Simulation summary

## h-BN (space group P63/mmc), C_{B}–V_{B} center, at the measured lattice, charge -1, spin 1/2, about Cs symmetry, nucleus: B with 3 N at 1.38 to 1.47 Å, 2.86 Å from the atom with the most spin
HSE06 results
remark: in a test radical the isotropic part was over 25% off the all-electron value
smallest-magnitude ¹¹B A-tensor principal component: -2.32 MHz
middle ¹¹B hyperfine tensor eigenvalue (ordered by magnitude): -10.1 MHz
principal ¹¹B hyperfine coupling constant with the largest absolute value: -13.9 MHz
core spin-polarisation contribution to the ¹¹B Fermi contact term: 1.70 MHz

## amorphous In-Ga mixed oxide with a molar In-to-Ga ratio of 1:5, O atom (neighbours Ga at 1.86 Å (which has 4 O), Ga at 1.92 Å (3 O), Ga at 1.98 Å (5 O); 2.4 Å from the defect) at an O vacancy (charge 0; the missing O was bonded to 1 In and 2 Ga; nearest metals In at 1.4 Å, Ga at 1.5 Å, Ga at 2.5 Å, In at 3.4 Å and Ga at 3.6 Å)
r²SCAN with a full core hole results
remark: such values missed their lab check; a learned potential made the glass
O K-edge absorption onset shift relative to the same atom without the defect: 0.06 eV
shift in the center of gravity of the O K-edge absorption relative to the same atom without the defect: -0.05 eV

## polar orthorhombic (Pca21) Hf0.5Zr0.5O2 with uncompensated vacancies on 1.56% of the O sites, clamped to the polar phase's (001) plane at 0% biaxial strain, in its own lowest orientation, one quasi-random Hf16Zr16O63 cell
r²SCAN+rVV10 results
effective coordination number of Hf: 6.8
mean bond length around Hf: 2.133 Å
effective coordination number of Zr: 6.5
mean bond length around Zr: 2.143 Å
effective coordination number of O: 3.4
mean bond length around O: 2.136 Å

## reaction Ru(acac)2* → Ru(acac)* + acac* on Al-terminated RuAl(100) precovered with 7.4 Al per nm², 1.61 nm² cell, acac: acetylacetonate
harmonic transition-state theory on optB88-vdW//rev-vdW-DF2 results
remark: the same calculation in rev-vdW-DF2 missed its lab check on clean surfaces' barriers
log10 kf(200 °C) in s⁻¹: 9.9
log10 kf(300 °C) in s⁻¹: 10.6
log10 kf(400 °C) in s⁻¹: 11.1

## amorphous phase of In-Ga-Zn-O with 10:1:1 cation stoichiometry, In atom (bonded to 6 O; 3.92 Å from the defect) at interstitial H (charge -1; as H on metal; nearest metals Zn at 1.9 Å, Ga at 2.0 Å, In at 2.1 Å, In at 3.1 Å and In at 3.1 Å)
LAK on r²SCAN geometries results
remark: such values missed their lab check, which had only other elements; a learned potential made the glass; usually not the lowest form at this charge
¹¹⁵In NQCC (C_Q): -149 MHz

## α-AlF3(01-12) at its sixfold site, reaction Al(C2H5)2* + F* + C2H6(g) → Al(C2H5)3* + HF(g) at a top Al atom (originally bonded to 6 F), 1.92 nm² cell
ωB97M-V//r²SCAN+rVV10 results
remark: not checked against measurements; a state may be metastable
ligand-uptake reaction energy: 3.21 eV

## amorphous Ga-Zn mixed oxide with a molar Ga-to-Zn ratio of 2:1, Ga atom (bonded to 4 O at 1.82 to 1.96 Å), quenched structure 3, no defects
HSE06 on r²SCAN geometries results
remark: such values missed their lab check; a learned potential made the glass
C_Q (e²qQ/h) of ⁷¹Ga: 18.8 MHz

## perovskite SrZrO3 with 2 Y substituting for Zr and 1 O vacancy per 8 formula units, minimum-energy configuration among those sampled, fully optimized, Pm symmetry, a ≤ b ≤ c in pseudocubic notation, monodomain, clamped-cell response at 0 K
PBEsol results
remark: the same calculation in r2SCAN+rVV10 missed its lab check; the cell is polar, so this may be a frozen ferroelectric's response
smallest eigenvalue of the static dielectric tensor: 28.7
intermediate principal static relative permittivity: 31.8
largest principal static dielectric constant: 44.8

## rutile GeO2 (space group P42/mnm), Sc_{Ge}, ground-state structure at each charge state q
HSE06 results
remark: not checked against measurements
relaxation volume ΔV_rel of the -1 charge state, Fermi energy at the valence band edge: 9.0 Å^3
relaxation volume at charge -1, Fermi level at the bottom of the conduction band: 0.6 Å^3
dΔE_f/dε for (001) in-plane biaxial strain (positive in tension), q = -1, εF = 0 at the VBM: -146 meV/%
first derivative of the defect formation energy with respect to tensile strain, [100] uniaxial stress, q = -1, Fermi level pinned at the top of the valence band: -40 meV/%

## amorphous phase of In-Ga-Zn-O with 2:3:1 cation stoichiometry, O atom (bonded to 1 In, 1 Ga and 1 Zn at 1.84 to 2.09 Å), quenched structure 8, no defects
r²SCAN results
remark: such values missed their lab check; a learned potential made the glass
¹⁷O quadrupolar coupling constant C_Q: 4.87 MHz
quadrupolar asymmetry: 0.18

## (101) face of alpha-cristobalite SiO2 carrying 4.9 hydroxyls per square nanometre as single silanols, C atom (in C2H6Ga; bonded to 2 H, C and Ga) of the adsorbed product of the step O-GaEt2* → O-GaHEt* + CH2=CH2 (earlier: GaEt3 binds at O-H and loses Et as C2H6), areal coverage of 0.61 per square nanometer
HSE06 ΔSCF on r²SCAN+rVV10 geometries results
remark: not checked against measurements; the product may have lower forms
C 1s CLS relative to C bonded to 2 H, C and Ga in gas-phase TEGa: 0.05 eV

## hydroxylated monoclinic HfO2(-111), with 2.3 terminal OH and 2.3 bridging OH per nm², band of the O-H stretch of OH bonded to Hf (one mode per cell) at the reacting site before the step O-H* + Si2Cl6 → O-Si(SiCl3)Cl2* + HCl (SiCl3 = trichlorosilyl), 1.3 nm² cell
PBEsol results
⟨d⟩ of the stretching bonds: 0.972 Å